Simulation summary

amorphous Si2N2O terminated with 1.7 NH2, 3.4 OH and 3.4 NH groups per nm², etch step (*O)SiF3 + H2O(g) → *OH + SiF3(OH)(g) (H2O breaking the last Si-O back bond; once the site has reacted with 2 HF; the site also has a dative bond to *NH2), reacting Si with initial Si–F 1.64, 1.64, 1.67 Å, Si–N 1.74 Å and Si–O 1.77 Å, 1.77 Å bond cleaved, 1.18 nm² supercell by r²SCAN+rVV10 (remark: its edge-sharing tetrahedra may be unusually reactive; one patch of a glass that a learned potential made; one site of one small amorphous model; other bonds change too; the reference surface relaxed to a lower form; the surface is metastable, as it has a lower form) → product O-H bond length (new bond) 1.00 Å